Simulation summary

crystal  space group  theory  remark  result
La3RuIn  Pnma  r2SCAN  the crystal is unstable  energy liberated on incorporation of H2 1.90 eV per molecule
B1 ScAs  -  r2SCAN  -  energy liberated on incorporation of H2 0.00 eV per molecule; first-step gravimetric H2 capacity 0.00 %
CrB-type ScSi  Cmcm, No. 63  r2SCAN  -  energy liberated on incorporation of H2 0.51 eV per molecule; first-step gravimetric H2 capacity 2.76 %
Nb3GaGe  Pmc21, No. 26  r2SCAN  -  energy liberated on incorporation of H2 0.71 eV per molecule; first-step gravimetric H2 capacity 0.08 %